Simulation summary

Within r2SCAN+rVV10, thorium oxysulfide in P4/nmm, no. 129 is found to have a ρ of 8.77 g/cm3, a signed distance to the hull of all other phases (positive above) of -120 meV per atom and a cohesive energy E_c of 7.53 eV atom⁻¹. When it is measured, the density is 8.78 g/cm³ (tetragonal). Within r²SCAN, NaTl4 in P-3m1 is found to have a ρ of 9.49 g/cm3, a cohesive energy E_c of 1.91 eV atom⁻¹ and a total DOS at the Fermi energy of 0.547 per eV per atom. Within r²SCAN, Zn2Ir5GeB2 in Pmc2_1, no. 26 is found to have a ρ of 15.29 g/cm3, a signed distance to the hull of all other phases (positive above) of 114 meV per atom, a cohesive energy E_c of 5.68 eV atom⁻¹ and a total DOS at the Fermi energy of 0.33 per eV per atom. AgAcO2 in R-3m, no. 166 was studied in r2SCAN+rVV10, where its ρ equals 7.26 g/cm3, its signed distance to the hull of all other phases (positive above) equals 91 meV per atom and its cohesive energy E_c equals 5.50 eV atom⁻¹. YCBr in C2/m, no. 12 was studied in GGA-PBEsol, where its ρ equals 4.61 g/cm3 and its total DOS at the Fermi energy equals 0.26 per eV per atom. SrPdH3 in Pm-3m (no spin) was studied in r²SCAN, where its ρ equals 5.85 g/cm3, its cohesive energy E_c equals 3.16 eV atom⁻¹ and its total DOS at the Fermi energy equals 0.129 per eV per atom. Within r2SCAN+rVV10, AlBeF5 in Cc, no. 9 is found to have a ρ of 2.96 g/cm3, a signed distance to the hull of all other phases (positive above) of 11 meV per atom and a cohesive energy E_c of 5.46 eV atom⁻¹. Within r2SCAN+rVV10, GaInS2 in R3m, no. 160 is found to have a ρ of 4.32 g/cm3, a signed distance to the hull of all other phases (positive above) of 48 meV per atom and a cohesive energy E_c of 3.65 eV atom⁻¹. Within r2SCAN+rVV10, Hg4BClF3 in P1, no. 1 is found to have a ρ of 8.03 g/cm3, a cohesive energy E_c of 2.93 eV atom⁻¹ and a total DOS at the Fermi energy of 0.084 per eV per atom. Within r²SCAN, gadolinium fluoride in Pmmn, no. 59 is found to have a ρ of 7.40 g/cm3, a signed distance to the hull of all other phases (positive above) of 143 meV per atom and a cohesive energy E_c of 5.93 eV atom⁻¹. When GdF3 (Pnma) is measured, the density is 7 g/cm³ (293 K). Within r2SCAN+rVV10, NaGaH4 in P31c is found to have a ρ of 2.04 g/cm3, a signed distance to the hull of all other phases (positive above) of 53 meV per atom and a cohesive energy E_c of 2.36 eV atom⁻¹. Within r2SCAN+rVV10, WMoO6 in Pc is found to have a ρ of 6.17 g/cm3, a signed distance to the hull of all other phases (positive above) of 3 meV per atom and a cohesive energy E_c of 6.15 eV atom⁻¹. Within r2SCAN+U, CoNi2TeO6 in R3, no. 146 is found to have a ρ of 6.28 g/cm3 and a signed distance to the hull of all other phases (positive above) of -7 meV per atom. Within r²SCAN, lithium metathiogermanate in C2/m, no. 12 is found to have a ρ of 3.06 g/cm3, a signed distance to the hull of all other phases (positive above) of 124 meV per atom and a cohesive energy E_c of 3.55 eV atom⁻¹. Within r²SCAN, TaThLaO6 in P321, no. 150 is found to have a ρ of 8.06 g/cm3 and a cohesive energy E_c of 7.54 eV atom⁻¹. HgO in P63mc was studied in optB86b-vdW, where its ρ equals 10.22 g/cm3, its signed distance to the hull of all other phases (positive above) equals 152 meV per atom and its total DOS at the Fermi energy equals 0.06 per eV per atom. Experiment gives HgO (Pnma) a density of 11.14 g/cm³ (298 K). Ge11Si3 in R3, no. 146 was studied in r2SCAN+rVV10, where its ρ equals 4.77 g/cm3, its signed distance to the hull of all other phases (positive above) equals 6 meV per atom and its cohesive energy E_c equals 4.22 eV atom⁻¹. Within r²SCAN, Mn2MgH in I-4m2, no. 119 is found to have a ρ of 4.23 g/cm3, a signed distance to the hull of all other phases (positive above) of 137 meV per atom, a cohesive energy E_c of 2.60 eV atom⁻¹ and a total DOS at the Fermi energy of 0.35 per eV per atom. Cd(NO3)Cl in P21 was studied in r2SCAN+rVV10, where its ρ equals 3.92 g/cm3 and its cohesive energy E_c equals 3.46 eV atom⁻¹. NaNO in P-1, no. 2 was studied in r²SCAN, where its ρ equals 2.54 g/cm3, its signed distance to the hull of all other phases (positive above) equals 93 meV per atom and its cohesive energy E_c equals 3.70 eV atom⁻¹. Measurements on NaNO (phase not stated) find a density of 2.466 g/cm³ (303 K). Within r2SCAN+rVV10, silicon dichloride in Cmcm, no. 63 is found to have a ρ of 1.91 g/cm3 and a cohesive energy E_c of 3.64 eV atom⁻¹. Sr2Y5As5 in I4/mmm was studied in r²SCAN, where its ρ equals 4.63 g/cm3, its signed distance to the hull of all other phases (positive above) equals 21 meV per atom, its cohesive energy E_c equals 4.70 eV atom⁻¹ and its total DOS at the Fermi energy equals 0.22 per eV per atom. Ga2IBr4Cl3 in P2 was studied in rev-vdW-DF2, where its ρ equals 3.27 g/cm3 and its signed distance to the hull of all other phases (positive above) equals 59 meV per atom. Sr(BrO3)2·H2O in C2/c, no. 15 was studied in r²SCAN, where its ρ equals 3.80 g/cm3, its signed distance to the hull of all other phases (positive above) equals 89 meV per atom and its cohesive energy E_c equals 3.23 eV atom⁻¹. Experimentally, Sr(BrO3)2·H2O (C2/c) has a density of 3.773 g/cm³. Within r2SCAN+rVV10, Ca5Pb3 in P63/mcm is found to have a ρ of 5.23 g/cm3, a signed distance to the hull of all other phases (positive above) of 29 meV per atom, a cohesive energy E_c of 3.22 eV atom⁻¹ and a total DOS at the Fermi energy of 0.71 per eV per atom. Within r2SCAN+rVV10, AgSrTeF in P4/nmm is found to have a ρ of 6.38 g/cm3, a signed distance to the hull of all other phases (positive above) of -25 meV per atom and a cohesive energy E_c of 4.30 eV atom⁻¹. Within GGA-PBE, BeRe3Ti3Si2 in P-62m, no. 189 is found to have a ρ of 10.17 g/cm3, a signed distance to the hull of all other phases (positive above) of 6 meV per atom, a cohesive energy E_c of 6.41 eV atom⁻¹ and a total DOS at the Fermi energy of 0.58 per eV per atom. Within r2SCAN+rVV10, Ag4Sr3I in R-3m, no. 166 is found to have a ρ of 5.65 g/cm3, a signed distance to the hull of all other phases (positive above) of 20 meV per atom, a cohesive energy E_c of 3.05 eV atom⁻¹ and a total DOS at the Fermi energy of 0.46 per eV per atom. Within r²SCAN, Ti5SiSb2 in I4/mcm, no. 140 is found to have a ρ of 6.14 g/cm3, a signed distance to the hull of all other phases (positive above) of -36 meV per atom, a cohesive energy E_c of 4.85 eV atom⁻¹ and a total DOS at the Fermi energy of 0.79 per eV per atom. Within r²SCAN, Zn2HgPt3 in P4/mmm, no. 123 is found to have a ρ of 16.58 g/cm3, a signed distance to the hull of all other phases (positive above) of 36 meV per atom, a cohesive energy E_c of 3.82 eV atom⁻¹ and a total DOS at the Fermi energy of 0.223 per eV per atom. InCsSBr2 in Pnma, no. 62 was studied in r2SCAN+rVV10, where its ρ equals 4.36 g/cm3, its signed distance to the hull of all other phases (positive above) equals 34 meV per atom and its cohesive energy E_c equals 3.25 eV atom⁻¹. Ge2P2S6 in P2_1/c, no. 14 was studied in r2SCAN+D4, where its ρ equals 2.92 g/cm3 and its signed distance to the hull of all other phases (positive above) equals 27 meV per atom.